Crystal, System, Theory, Remark, Result
zinc blende SiGe, "defect pair of Sb substituting for Si and a missing Si atom (Sb_Si–v_Si), an ordered alloy, net spin 0 μB at charge +1 and 1 μB at charge 0", r2SCAN meta-GGA, the same atoms are lower as another defect; the spin is unsure; such values missed their lab check, "relaxation energy (charge +1, from the geometry of charge 0) 0.05 eV; Huang Rhys factor (charge +1, from the geometry of charge 0) 4.7; effective phonon energy (charge +1, along the +1/0 configuration coordinate) 12 meV; relaxation energy (charge 0, from the geometry of charge +1) 0.03 eV; Huang Rhys factor (charge 0, from the geometry of charge +1) 2.4; effective phonon energy (charge 0, along the +1/0 configuration coordinate) 13 meV"
alpha-quartz silica, "defect pair of C substituting for Si and an interstitial F atom (C_Si–F_i), net spin 0 μB at charge +1 and 1 μB at charge 0", r2SCAN meta-GGA, the same atoms are lower as another defect; it has rearranged away from the named sites; from an extrapolated curve; such values missed their lab check, "relaxation energy (charge +1, from the geometry of charge 0) 3.49 eV; relaxation energy (charge 0, from the geometry of charge +1) 14.78 eV"